KH2S3 (P-1)
functional: r2SCAN+rVV10
depth of the self-trapped hole's level: 1.66 eV
hole self-trapping energy: 0.75 eV

monoclinic F2O4Zn5 (Cm)
functional: r2SCAN
depth of the self-trapped hole's level: 0.96 eV
hole self-trapping energy: 0.26 eV

ZrW2O8 (P213)
functional: r2SCAN
depth of the self-trapped hole's level: 2.67 eV
hole self-trapping energy: 1.04 eV

monoclinic Cl2DyI (C2/m)
functional: r2SCAN+rVV10
depth of the self-trapped hole's level: 1.76 eV
hole self-trapping energy: 0.74 eV
hole hopping barrier: 0.29 eV

orthorhombic ordered Mg0.5Zn0.5O (Pna21)
functional: r2SCAN
depth of the self-trapped hole's level: 0.76 eV
hole self-trapping energy: 0.22 eV

alpha-AlLiO4Si (R3)
functional: r2SCAN
depth of the self-trapped hole's level: 2.40 eV
hole self-trapping energy: 0.98 eV
depth of the level of a hole self-trapped on O: 2.40 eV

monoclinic Ge4K8O17Zn4 (P21)
functional: r2SCAN
depth of the self-trapped hole's level: 2.72 eV
hole self-trapping energy: 1.27 eV

triclinic B7Nb4O24Rb4Sb (P1)
functional: r2SCAN
depth of the self-trapped hole's level: 2.54 eV
hole self-trapping energy: 1.11 eV

triclinic Li3Cu(SO4)2·2H2O (P1)
functional: r2SCAN
depth of the self-trapped hole's level: 2.24 eV
hole self-trapping energy: 1.21 eV

tetragonal ordered Ge0.6875Si0.3125O2 (P-4)
functional: r2SCAN
depth of the self-trapped hole's level: 2.44 eV
hole self-trapping energy: 0.98 eV

CaCu2O4 (I41/a)
functional: r2SCAN
depth of the self-trapped hole's level: 0.26 eV
hole self-trapping energy: 0.03 eV

triclinic Na12O17V4 (P1)
functional: r2SCAN
depth of the self-trapped hole's level: 2.49 eV
hole self-trapping energy: 1.24 eV

triclinic C4H4I2 (P-1)
functional: r2SCAN+rVV10
depth of the self-trapped hole's level: 0.19 eV
hole self-trapping energy: 0.03 eV

tetragonal H4PtRb2 (P42/mnm)
functional: r2SCAN
depth of the self-trapped hole's level: 2.21 eV
hole self-trapping energy: 0.78 eV

monoclinic MgCl2·2H2O (C2/m)
functional: r2SCAN+rVV10
depth of the self-trapped hole's level: 2.88 eV
hole self-trapping energy: 0.96 eV

monoclinic K2O3Se2Ti2 (C2/m)
functional: r2SCAN
depth of the self-trapped hole's level: 1.03 eV
hole self-trapping energy: 0.32 eV